{"formula": "TiRuSi", "sg": "Ima2, No. 46", "xc": "r2SCAN", "formation energy [eV per atom]": -0.92}
{"formula": "Li3RhH4", "sg": "Cmcm, No. 63", "xc": "HSE06", "calculated band gap [eV]": 1.02}
{"formula": "NaTa3O8", "sg": "P2_1/c, No. 14", "xc": "r2SCAN", "lattice thermal conductivity along a at 300 K by the Boltzmann equation in r2SCAN [W/(m K)]": 3.19, "lattice thermal conductivity along b at 300 K by the Boltzmann equation in r2SCAN [W/(m K)]": 4.96, "lattice thermal conductivity along c at 300 K by the Boltzmann equation in r2SCAN [W/(m K)]": 2.83, "free path beyond which half of the heat is carried at 300 K by the Boltzmann equation in r2SCAN [nm]": 38.1, "mean lattice thermal conductivity with one isotope of each element at 300 K by the Boltzmann equation in r2SCAN [W/(m K)]": 3.60, "share of the heat-carrying phonons' scattering that is by four-phonon collisions at 300 K by the Boltzmann equation in r2SCAN [%]": 4.3}
{"formula": "Gd(CN2)F", "sg": "Cmcm, No. 63", "xc": "r2SCAN", "volume [Å³ per atom]": 12.1}
{"formula": "LaNi5In (10-11)", "sg": "P6_3/mmc, No. 194", "xc": "r2SCAN", "surface energy [J/m²]": 1.56}
{"formula": "LiMnVO4", "sg": "Cmcm, No. 63", "xc": "r2SCAN+U", "lowest optical vibration at Γ [cm⁻¹]": 107}
{"formula": "Na3TlO2", "sg": "Pnma, No. 62", "case": "temperature: 300, mass of: Tl, mass: 23.0", "xc": "Boltzmann equation in r2SCAN, with Tl's mass set to 23", "mean lattice thermal conductivity at 300 K by the Boltzmann equation in r2SCAN, with one element's mass changed [W/(m K)]": 4.47, "lattice thermal conductivity in its best direction at 300 K by the Boltzmann equation in r2SCAN, with one element's mass changed [W/(m K)]": 4.75, "lattice thermal conductivity in its worst direction at 300 K by the Boltzmann equation in r2SCAN, with one element's mass changed [W/(m K)]": 4.02, "ratio of the best direction's lattice thermal conductivity to the worst's at 300 K by the Boltzmann equation in r2SCAN, with one element's mass changed": 1.18, "mean lattice thermal conductivity with one isotope of each element at 300 K by the Boltzmann equation in r2SCAN, with one element's mass changed [W/(m K)]": 4.48, "mean width of the phonons, as a share of their frequency, at 300 K by the Boltzmann equation in r2SCAN, with one element's mass changed [%]": 2.05}
{"formula": "As2Te2S", "sg": "R-3m", "xc": "r2SCAN+rVV10", "volume [Å³ per atom]": 25.6}